Calculated properties

[r²SCAN+rVV10] a single Pt adatom at a close-packed step of Ta(110) (remark: this method missed its lab check on metal adatoms; the slab's magnetism may be an artefact): adatom adsorption energy at the lower step edge, referenced to the isolated atom (negative if bound) = -8.016 eV
[RPBE] N diffusing along the (11-23)[1-100] STGB of hcp Ru (remark: the same calculation in r2SCAN missed its lab check): nitrogen interstitial migration energy in the [1-100] direction = 0.75 eV, nitrogen interstitial migration energy in the [11-2-2] direction = 0.83 eV
[HSE06] interstitial C defect in the near-interface region of a SiO2/4H-SiC(1-100) stack, depth 1.1 Å in amorphous SiO2 measured from interface 1, bonds to 1 C and 1 O in the +2 charge state and to 1 O in the -2 state (remark: one site in one model; includes a wider rearrangement of the stack; its rebonding leaves an atom further out short of a bond; this method missed its lab check): effective U for charge state +1 = 1.69 eV, effective U for charge state 0 = 1.27 eV, effective U for charge state -1 = 0.70 eV
[rev-vdW-DF2] AlN(10-10), with one NH2 on each top Al and one H on each top N, band of the antisymmetric N-H stretch of NH2 bonded to Hf (2 modes per cell) at the reacting site after the step N-H* + N-Hf(NH2)3* → (N)2Hf(NH2)2* + NH3 (earlier: HfCl4 binds at N-H and loses Cl as HCl, then NH3 replaces the grafted group's Cl with NH2, releasing HCl (three times)), 0.9 nm² cell (remark: the product may have lower forms): average length of the bonds undergoing the stretching vibration = 1.023 Å
[TASK on r²SCAN geometries] Sn-doped GaN (P63mc, 2.78% of N sites substituted, 1.2×10²¹ cm⁻³), non-SOC calculation, ordered array of neutral impurities, host at its undoped r2SCAN lattice constants (remark: not checked against measurements): calculated mean energy of the lowest minority-spin Sn p level in the gap (above the valence band edge) = 1.50 eV, calculated bottom of the lowest minority-spin Sn p level in the gap (above the valence band edge) = 1.37 eV, calculated top of the lowest minority-spin Sn p level in the gap (above the valence band edge) = 1.66 eV, filling of the lowest minority-spin Sn p level in the gap = 100 %, share on Sn of the lowest minority-spin Sn p level in the gap = 35 %
[LAK with a full core hole on r²SCAN geometries] amorphous In-Ga-Zn oxide (In:Ga:Zn = 3:1:2), O atom (neighbours Ga at 1.92 Å (which has 5 O), Zn at 2.07 Å (4 O), In at 2.12 Å (4 O), Zn at 2.25 Å (5 O); 3.31 Å from the defect) at an O vacancy (charge 0; the missing O was bonded to 3 In; nearest metals In at 1.9 Å, In at 1.9 Å, In at 2.3 Å, Zn at 3.5 Å and Zn at 3.5 Å), 1 eV broadening, energy scale calibrated to ZnO's measured peak (remark: not checked against measurements; a learned potential made the glass): O K-edge XANES peak height (absolute cross section, peak 1 of 4) = 0.35 Mb, oxygen K-edge photoabsorption cross section at peak 2 of 4 = 1.31 Mb, O K-edge XANES peak cross-section (peak 3 of 4) = 0.64 Mb, oxygen K-edge X-ray absorption cross section at peak 4 of 4 = 0.33 Mb
[r²SCAN molecular dynamics] bare Cu(100), recoil ejection of Cu from the surface, kick 25° from the outward normal at a random open azimuth to the Cu atom, which has 8 Cu-Cu bonds to the surface and is outermost, 1.01 nm² cell at 0 K, one trajectory after a recoil of 6.872 eV (remark: may be off, as the trajectory didn't conserve energy well): local magnetic moment in the atomic spheres of the Cu at 12.98 fs = 0.00 Bohr magnetons, local magnetic moment in the atomic spheres of the Cu at 25.57 fs = 0.00 Bohr magnetons, local magnetic moment in the atomic spheres of the Cu at 38.93 fs = 0.00 Bohr magnetons, local magnetic moment in the atomic spheres of the Cu at 55.57 fs = 0.00 Bohr magnetons, local magnetic moment in the atomic spheres of the Cu at 73.52 fs = 0.00 Bohr magnetons, local magnetic moment in the atomic spheres of the Cu at 92.99 fs = 0.00 Bohr magnetons
[LAK on r²SCAN geometries] amorphous multicomponent oxide with In, Ga and Zn cations in a mole ratio of 5:1:3, H atom (of a hydroxyl; nearest O at 0.995 and 1.73 Å; its O has Zn at 2.05 Å (which has 5 O), In at 2.15 Å (5 O), In at 2.21 Å (5 O)) at interstitial H (charge -1; as a hydroxyl; nearest metals In at 2.5 Å, In at 2.5 Å, Zn at 2.5 Å, In at 2.6 Å and In at 2.7 Å) (remark: such values missed their lab check, which had only other elements; a learned potential made the glass; it may ionize in a larger cell; metals trap two of the electrons, and in HSE06 such forms are almost never as stable as charge +1; includes a lasting rearrangement of the glass): NQCC C_Q for ²H = 0.196 MHz, asymmetry η_Q of the quadrupole coupling tensor = 0.04
[ωB97M-V without VV10//ωB97X-D3(BJ)] gaseous CrO2(NMe2)2, name: bis(dimethylamido)dioxochromium (remark: not checked against measurements): orientationally averaged static electronic polarizability = 17.4 Å^3
[r2SCAN] B1 magnesium oxide, rhenium substituting for magnesium, μ_tot(q = +3) = 2 μB, μ_tot(q = +2) = 3 μB (remark: this method missed its lab check): E(+3/+2) - E_VBM = 0.43 eV, E_CBM - E(+3/+2) = 5.26 eV
[rev-vdW-DF2] reaction Hf(CH3O)(MeCp)2(CH3)* + H* → Hf(CH3O)(MeCp)2* + CH4* on Si-terminated HfSi(210) (axes b < c < a) (remark: this method puts whole depositions too far uphill): energy of reaction with all species adsorbed separately = -0.84 eV
[r²SCAN+rVV10] ZrCl4 adsorbed on the (10-10) face of β-Si3N4 carrying 4.5 × 10¹⁴ cm⁻² NH2 and 4.5 × 10¹⁴ cm⁻² NH, 0.76 intact molecules per nm²: surface distortion energy = 1.21 eV, adsorbate distortion energy = 1.61 eV, adsorbate-surface interaction energy E_int at the adsorbed geometry = -4.90 eV, nonlocal dispersion contribution to the adsorption energy = -0.47 eV, change in vibrational zero-point energy (ZPE) due to adsorption = 0.02 eV, highest adsorbate harmonic frequency = 374 cm^-1
[r2SCAN] monoclinic hafnia, complex of indium substituting for hafnium and lutetium substituting for hafnium, μ_tot(q = 0) = 0 μB, μ_tot(q = -1) = 1 μB (remark: one charge is never the lowest (negative U); such values missed their lab check): lattice relaxation energy in charge state -1, starting from the relaxed structure of charge state 0 = 3.96 eV
[HSE06] non-defective Al-O bond near the SiO2-on-Al0.25Ga0.75N interface (polar faces), 0.1 Å into the amorphous SiO2 from interface 1, the metal face, (0001), of Al0.25Ga0.75N against SiO2, total charge 0, reaction: Al-O + H2O → Al-OH + H-O (remark: one path at one site in one model; may include a change elsewhere in the stack; not checked against measurements): E_a (forward) = 2.35 eV, backward barrier = 0.16 eV, energy of the final state relative to the initial state = 2.19 eV
[r²SCAN+rVV10 on rev-vdW-DF2 geometries] bare Ni(111), ordered monolayer of the phosphonic acid C18H39O3P (R-PO(OH)2 → RPO3H* + ½ H2, R = octadecyl), 4.81 molecules per nm², 1 per cell (remark: not checked against measurements): ΔE_rxn per molecule (vs uncoated surface + gas, negative if favourable) = -3.26 eV, work function of the bare surface = 5.01 eV
[HSE06 ΔSCF on r²SCAN+rVV10 geometries] bare GaAs(110) surface, surface Ga atom (bonded to 3 As, and to S of the adsorbate; 0.4 Å below the adsorbate-free surface's top heavy atom) beside intact adsorbed H2S, coverage = 0.74/nm2 (remark: its lab check passed, but had no case like this; its calibration, in a metal, may not carry over): Ga 2p3/2 core-level binding energy (CLBE, from the surface's pre-adsorption vacuum level, aligned to one measured peak) = 1121.97 eV
[LAK on r²SCAN geometries] indium gallium oxide (amorphous, 3 In per 1 Ga), O atom (bonded to 4 In at 2.15 to 2.22 Å), undefected host, quenched structure no. 5 (remark: such values missed their lab check; a learned potential made the glass): electric quadrupole coupling constant C_Q of the O-17 nucleus = -1.77 MHz
[HSE06-D3(BJ)//r²SCAN+rVV10] NiF2(110), reaction Ni* + 2 F* + HBr(g) → Ni vacancy + NiFBr(g) + HF(g) at a top Ni atom (originally bonded to 5 F), 1.20 nm² cell (remark: r2SCAN+rVV10 missed its lab check on which materials etch): overall reaction energy per atom removed = 4.43 eV
[HSE06 on r²SCAN+rVV10 geometries] La-substituted polar orthorhombic ZrO2 with La on 6.25% of cation sites and 1.56% of the O sites vacant to compensate it, (001) thin film, in-plane biaxial strain -3%, one Zr30La2O63 quasirandom supercell, homogeneous ferroelectric switching along the polar/spacer layer-exchange path: calculated band gap (at the transition state) = 5.0 eV
[r2SCAN] Ti2AlN (space group P63/mmc), Ge on Ti's site: QTAIM atomic charge q(Ge) = -1.55 e, Ge magnetic moment = 0 Bohr magnetons, relaxation volume ΔV_rel = 4.2 Å^3, d_min(Ge-Al) = 2.50 Å, d_min(Ge-N) = 2.81 Å, d_min(Ge-Ti) = 3.04 Å
[r2SCAN] Ca/W co-substituted Pca2₁ HfO2 (Ca on 3.12% of cation sites, W on 3.12% of cation sites), zero external stress, one special quasi-random Hf30CaWO64 cell, domain-wall-free switching with interchange of the spacer and polar layers (remark: the same calculation in r2SCAN+rVV10 missed its lab check; another path to the same state is lower; real films switch at far lower fields): intrinsic switching field from the maximum slope of the energy path, forward = 18.2 MV/cm, homogeneous-switching coercive field from the path's steepest slope, backward = 13.3 MV/cm
[r2SCAN] indium gallium oxide (amorphous, 2 In per 1 Ga), In atom (bonded to 5 O; to 6 O without the defect; 2.39 Å from the defect) at an O vacancy (charge 0; the missing O was bonded to 2 In and 1 Ga; nearest metals Ga at 1.5 Å, In at 1.9 Å, In at 2.4 Å, In at 3.2 Å and Ga at 3.3 Å) (remark: not checked against measurements; a learned potential made the glass; with the core hole its sign may differ): In 1s XPS binding energy shift (initial-state approximation) referenced to the mean of all In sites in the defect-free film = -0.21 eV, initial-state ΔBE(In 1s) vs. the same atom without the defect = 0.36 eV
[binary-encounter-Bethe (BEB) theory on G0W0 levels//ωB97X-D3(BJ)] gaseous SeCl(NH2), name: amidochloroselenium (remark: not checked against measurements): total electron impact ionisation cross-section at 70 eV = 10.6 Å², total electron impact ionisation cross-section at 100 eV = 10.1 Å², total electron impact ionisation cross-section at 200 eV = 7.72 Å², total electron impact ionisation cross-section at 500 eV = 4.39 Å², total electron impact ionisation cross-section at 1000 eV = 2.63 Å²
[TASK on r²SCAN geometries] GaP (F-43m) with Ge on 6.25% of the P sites (1.5×10²¹ cm⁻³), periodic array of neutral dopants, at the undoped r2SCAN lattice, no spin-orbit coupling (remark: not checked against measurements): number of delocalised holes introduced per dopant = 1
[optB86b-vdW on r²SCAN geometries] Pd2Si (space group P-62m), Sn migration by the vacancy mechanism, on Pd's site, paired with a vacancy of Pd (remark: not checked against measurements; the host rearranges differently round the pair and the lone vacancy): binding energy of the solute–vacancy pair (positive values mean binding) = 0.36 eV
[r2SCAN] tetragonal ordered In0.5Al0.5P (space group #115), platinum substituting for aluminum: d_min(Pt–P), q = +2 = 2.31 Å, off-centre displacement of the Pt atom at charge +2 = 0.09 Å, d_min(Pt–P), q = 0 = 2.33 Å, off-centre displacement of the Pt atom at charge 0 = 0.17 Å, d_min(Pt–P), q = -2 = 2.35 Å, off-centre displacement of the Pt atom at charge -2 = 0.01 Å
[optB88-vdW//rev-vdW-DF2] reaction Zr(CH3)2(Cp)* → Zr(CH3)(Cp)* + CH3* on Si-terminated ZrSi2(021) (axes c < a < b) (remark: this method puts whole depositions too far uphill): energy of reaction with all species adsorbed separately = -1.07 eV
[rev-vdW-DF2] a 4-atom Mo cluster on bare hexagonal La2O3(0001), lowest form found, unreacted with the surface (remark: the same calculation in r2SCAN+rVV10 missed its lab check; a much lower form may have been missed; the program warned about an electronic state; the flat form isn't level): average adatom–adatom binding energy per atom of the cluster, isolated-adatom reference (positive = attractive) = 2.92 eV, energy cost of splitting off one atom as an isolated adatom = 3.86 eV, energy per metal atom referenced to the bulk phase of the metal = 2.66 eV, cohesive energy per atom of the adsorbed cluster, including its bonding to the surface, vs. free atoms (positive = bound) = 4.10 eV, dissociation energy into adsorbed 2-atom and 2-atom clusters = 2.85 eV
[LAK on r²SCAN geometries] gallium zinc oxide (amorphous, 1 Ga per 2 Zn), O atom (bonded to 1 Ga and 3 Zn at 1.87 to 2.18 Å) (the higher in coupling of 2 such), undefected host, quenched structure no. 4 (remark: such values missed their lab check; a learned potential made the glass): electric quadrupole coupling constant C_Q of the O-17 nucleus = 2.20 MHz
[ωB97M-V/SMD//B3LYP-D4 with no outer waters and a literature proton hydration energy] aqueous-phase deprotonation [Co(C3H4N2)2(H2O)4]²⁺ → [Co(C3H4N2)2(OH)(H2O)2]⁺ + H⁺ + H2O, ligand, in any protonation state: imidazole (remark: this method missed its lab check; the method's mean absolute error on like measurements is 4.1 log units): acid ionization constant (pK_a) at 25 °C = 9.6, standard reaction Gibbs energy at 25 °C = 54.8 kJ/mol
[r2SCAN] gallium zinc oxide (amorphous, 5 Ga per 1 Zn), O atom (bonded to 3 Ga; 3.30 Å from the defect) at an O vacancy holding two H (charge +2; as one H on metal and a hydroxyl; the missing O was bonded to 3 Ga; nearest metals Ga at 1.8 Å, Ga at 1.8 Å, Ga at 2.5 Å, Ga at 3.3 Å and Ga at 3.4 Å) (remark: such values missed their lab check; a learned potential made the glass): electric quadrupole coupling constant C_Q of the O-17 nucleus = 6.48 MHz, asymmetry η_Q of the quadrupole coupling tensor = 0.22
[harmonic transition-state theory on optB88-vdW//rev-vdW-DF2] Al(CH3CH(CH2)CH3)2(EtCp)(a) → Al(CH3CH(CH2)CH3)(EtCp)(a) + CH3CH(CH2)CH3(a) on aluminum-terminated NiAl(100) (remark: the same calculation in rev-vdW-DF2 missed its lab check on barriers; an adsorbate's ring lies on the surface, and has nearly left its metal; no saddle was found on the path): base-10 logarithm of the per-site reverse rate constant in s⁻¹ at 300 °C and unit coverages = 6.9